[DFT (PBEsol)] MgRb₂H₄ in I4/mmm: shear modulus (Hill average) = 15.35 GPa, Young's modulus (Hill average) = 37.04 GPa, elastic constant C11 = 45.54 GPa, elastic constant C12 = 13.68 GPa, elastic constant C13 = 9.27 GPa
[MACE-MPA-0 (machine-learned potential)] AlNi₂CaAs in I-4m2: shear modulus (Hill average) = 32.97 GPa, Young's modulus (Hill average) = 86.75 GPa, elastic constant C11 = 115.2 GPa, elastic constant C12 = 38.08 GPa, elastic constant C13 = 70.53 GPa, elastic constant C33 = 136.4 GPa